Calculated properties

HSE06 on r²SCAN geometries run on amorphous In-Ga oxide (In:Ga = 3:1), O atom (bonded to 3 In and 1 Ga; 2.80 Å from the defect) at an O vacancy holding one H (charge -1; as H on metal; the missing O was bonded to 1 In and 2 Ga; nearest metals Ga at 1.7 Å, Ga at 1.9 Å, In at 2.0 Å, In at 3.2 Å and Ga at 3.2 Å) (remark: such values missed their lab check; a learned potential made the glass; it may ionize in a larger cell; metals trap two of the electrons, and in HSE06 such forms are almost never as stable as charge +1) finished: ¹⁷O quadrupole coupling C_Q (eQV_zz/h) = -1.61 MHz
HSE06 on r²SCAN geometries run on low-density amorphous InGaZnO₄ (4.75 g/cm³), O atom (bonded to 1 In, 1 Ga and 1 Zn; 2.64 Å from the defect) at an O vacancy holding one H (charge +1; as H on metal; the missing O was bonded to 2 Ga and 1 Zn; nearest metals Zn at 2.0 Å, Ga at 2.5 Å, Ga at 3.3 Å, In at 3.6 Å and In at 3.7 Å) (remark: such values missed their lab check; a learned potential made the glass; includes a lasting rearrangement of the glass) finished: ¹⁷O quadrupole coupling C_Q (eQV_zz/h) = 5.58 MHz
HSE06 on r²SCAN geometries run on amorphous Ga-Zn oxide (Ga:Zn = 5:1), O atom (bonded to 3 Ga; 2.73 Å from the defect) at an O vacancy (charge 0; the missing O was bonded to 3 Ga; nearest metals Ga at 1.6 Å, Ga at 1.6 Å, Ga at 2.3 Å, Ga at 3.3 Å and Ga at 3.7 Å) (remark: such values missed their lab check; a learned potential made the glass) finished: ¹⁷O quadrupole coupling C_Q (eQV_zz/h) = 6.01 MHz
LAK on r²SCAN geometries run on amorphous In-Ga-Zn oxide (In:Ga:Zn = 2:1:1), O atom (bonded to 1 In, 1 Ga and 1 Zn; 3.01 Å from the defect) at an O vacancy (charge +2; the missing O was bonded to 2 In and 2 Ga; nearest metals In at 2.2 Å, In at 2.5 Å, Ga at 2.5 Å, Ga at 2.6 Å and In at 3.0 Å) (remark: such values missed their lab check; a learned potential made the glass; includes a lasting rearrangement of the glass) finished: ¹⁷O quadrupole coupling C_Q (eQV_zz/h) = -4.29 MHz
HSE06 on r²SCAN geometries run on a-InGaO (In:Ga = 1:1), O atom (bonded to 3 In; 3.00 Å from the defect) at interstitial H (charge +1; as a hydroxyl; nearest metals In at 2.6 Å, In at 2.7 Å, Ga at 2.8 Å, In at 2.8 Å and Ga at 2.9 Å) (remark: such values missed their lab check; a learned potential made the glass) finished: ¹⁷O quadrupole coupling C_Q (eQV_zz/h) = 4.43 MHz
HSE06 on r²SCAN geometries run on amorphous In-Ga-Zn oxide (In:Ga:Zn = 5:1:6), O atom (bonded to 3 In and 1 Zn at 2.01 to 2.29 Å), defect-free, quenched sample 2 (remark: such values missed their lab check; a learned potential made the glass) finished: ¹⁷O quadrupole coupling C_Q (eQV_zz/h) = 2.13 MHz
r2SCAN run on amorphous In-Ga-Zn oxide (In:Ga:Zn = 3:1:1), O atom (bonded to 2 In and 1 Ga; 3.84 Å from the defect) at interstitial H (charge +1; as a hydroxyl; nearest metals In at 2.5 Å, Zn at 2.6 Å, In at 2.8 Å, In at 2.8 Å and Zn at 2.8 Å) (remark: such values missed their lab check; a learned potential made the glass; includes a lasting rearrangement of the glass) finished: ¹⁷O quadrupole coupling C_Q (eQV_zz/h) = -3.35 MHz, EFG tensor asymmetry = 0.85
LAK on r²SCAN geometries run on amorphous In-Ga-Zn-O (In:Ga:Zn = 10:1:1), O atom (bonded to 2 In and 2 Zn; 4.00 Å from the defect) at an O vacancy (charge 0; the missing O was bonded to 2 In and 1 Ga; nearest metals In at 1.7 Å, In at 1.8 Å, Ga at 2.2 Å, In at 3.6 Å and Zn at 3.8 Å) (remark: such values missed their lab check; a learned potential made the glass; it may ionize in a larger cell) finished: ¹⁷O quadrupole coupling C_Q (eQV_zz/h) = 2.28 MHz
r2SCAN run on amorphous In-Ga-Zn-O (In:Ga:Zn = 1:4:1), O atom (bonded to 3 Ga; 3.24 Å from the defect) at interstitial H (charge -1; as H on metal; nearest metals Ga at 1.6 Å, Zn at 2.5 Å, Ga at 2.7 Å, In at 2.9 Å and In at 3.3 Å) (remark: such values missed their lab check; a learned potential made the glass; usually not the lowest form at this charge) finished: ¹⁷O quadrupole coupling C_Q (eQV_zz/h) = 6.62 MHz, EFG tensor asymmetry = 0.08
r2SCAN run on amorphous In-Ga-Zn oxide (In:Ga:Zn = 2:1:2), O atom (neighbours In at 2.13 Å (which has 5 O), In at 2.20 Å (6 O), In at 2.22 Å (5 O), In at 2.52 Å (6 O); 2.34 Å from the defect) at an O vacancy (charge +2; the missing O was bonded to 3 In and 1 Zn; nearest metals In at 2.1 Å, Zn at 2.1 Å, In at 2.3 Å, In at 2.7 Å and In at 3.3 Å) (remark: such values missed their lab check; a learned potential made the glass) finished: ¹⁷O quadrupole coupling C_Q (eQV_zz/h) = 4.12 MHz, EFG tensor asymmetry = 0.35
r²SCAN with semicore states run on amorphous In-Ga-Zn-O (In:Ga:Zn = 5:1:3), O atom (bonded to 2 In, 1 Ga and 1 Zn at 1.87 to 2.51 Å), defect-free, quenched sample 3 (remark: such values missed their lab check; a learned potential made the glass) finished: ¹⁷O quadrupole coupling C_Q (eQV_zz/h) = -2.77 MHz
r2SCAN run on amorphous In2O3, O atom (bonded to 4 In; 3.17 Å from the defect) at an O vacancy holding one H (charge +1; as H on metal; the missing O was bonded to 3 In; nearest metals In at 2.0 Å, In at 2.2 Å, In at 2.5 Å, In at 3.2 Å and In at 3.7 Å) (remark: such values missed their lab check; a learned potential made the glass) finished: ¹⁷O quadrupole coupling C_Q (eQV_zz/h) = -3.46 MHz, EFG tensor asymmetry = 0.61
HSE06 on r²SCAN geometries run on amorphous In-Ga-Zn-O (In:Ga:Zn = 1:2:1), O atom (bonded to 1 In and 2 Ga at 1.82 to 2.24 Å), defect-free, quenched sample 4 (remark: such values missed their lab check; a learned potential made the glass) finished: ¹⁷O quadrupole coupling C_Q (eQV_zz/h) = 5.81 MHz
HSE06 on r²SCAN geometries run on amorphous In-Ga-Zn-O (In:Ga:Zn = 1:1:2), O atom (bonded to 1 Ga and 3 Zn; 2.56 Å from the defect) at interstitial H (charge -1; as a hydroxyl; nearest metals Ga at 2.3 Å, Zn at 2.4 Å, Zn at 2.5 Å, Zn at 2.5 Å and In at 3.1 Å) (remark: such values missed their lab check; a learned potential made the glass; it may ionize in a larger cell; metals trap two of the electrons, and in HSE06 such forms are almost never as stable as charge +1) finished: ¹⁷O quadrupole coupling C_Q (eQV_zz/h) = -1.27 MHz
LAK on r²SCAN geometries run on a-InGaO (In:Ga = 2:1), O atom (bonded to 2 In and 2 Ga; to 3 In and 1 Ga without the defect; 3.42 Å from the defect) at an O vacancy (charge 0; the missing O was bonded to 3 In and 1 Ga; nearest metals In at 1.7 Å, In at 2.0 Å, Ga at 2.2 Å, In at 2.7 Å and Ga at 3.3 Å) (remark: such values missed their lab check; a learned potential made the glass; includes a lasting rearrangement of the glass) finished: ¹⁷O quadrupole coupling C_Q (eQV_zz/h) = -2.01 MHz
LAK on r²SCAN geometries run on amorphous In-Ga-Zn-O (In:Ga:Zn = 3:1:2), O atom (bonded to 1 Ga and 3 Zn; 2.80 Å from the defect) at interstitial H (charge -1; as H on metal; nearest metals Zn at 1.7 Å, In at 2.0 Å, Ga at 2.9 Å, Zn at 2.9 Å and Zn at 3.2 Å) (remark: such values missed their lab check; a learned potential made the glass; usually not the lowest form at this charge) finished: ¹⁷O quadrupole coupling C_Q (eQV_zz/h) = -2.38 MHz